Computed values

* zircon-type VLuO4, ruthenium atom occupying a vanadium lattice site (Ru_V), 1-in-6 replacement: GGA-PBEsol computed largest eigenvalue gap in the neighborhood of the Fermi level 1.734 eV, computed ε(lowest unoccupied) − ε(highest occupied) 0.000 eV [measured: undoped VLuO4 (I41/amd): band gap = 3.8 eV (single crystal)]
* YInSe3 (R-3), neutral In vacancy, 30-atom cell, from the pure elements: DFT-LDA (remark: doubtful: it includes the strain energy of another functional's geometry) energy of formation 4.5 eV
* Ta3C2 (R-3m), (11-20) surface, 6.2 Å film: r2SCAN meta-GGA work function 3.7 eV
* SnIrBaGe (P4/nmm): r2SCAN meta-GGA average volume per atom 27 Å^3/atom
* CuHf2Ge (P21/m), (110) slab, t_film = 9.0 Å: HSE06 hybrid DFT D(E) averaged from about 0.2 eV below to about 0.2 eV above EF 0.752 states/eV per atom
* Al4GaPSb4 (Imm2), (100) slab, t_film = 8.5 Å: HISS (remark: doubtful: it includes the strain energy of another functional's geometry) surface formation energy 0.7 J/m2
* SnInSe3 (P-1), (001) slab, t_film = 21.6 Å: HSE06 hybrid DFT (remark: doubtful: it includes the strain energy of another functional's geometry) surface formation energy 0.3 J/m2
* SnV2TaS8 (P2/m), indium atom occupying a vanadium lattice site (In_V) (site 2 of 2), 1-in-4 replacement: r²SCAN+D3(BJ) a 6.187 Å, b-axis length 3.498 Å, unit cell dimension c 11.43 Å, doped-site bond distance d_avg, averaged over the 6 nearest neighbours 2.580 Å, relative change in volume per atom 3.634 %
* CoCaSi (P4/nmm): HSE06 hybrid DFT computed energy band gap 0.0 eV
* Ta2PdAl3 (P63/mmc), (10-10) surface, 4.5 Å film: HISS computed energy band gap 0.0 eV
* InCu2Ag2 (R-3m), (10-11) slab, t_film = 5.0 Å: HSE06 hybrid DFT D(E) averaged from about 0.2 eV below to about 0.2 eV above EF 0.296 states/eV per atom
* delta-Al3Ni2 (P-3m1), Cu substituting for Ni, 1 in 18: r²SCAN+rVV10 substitution energy E_sub 0.8 eV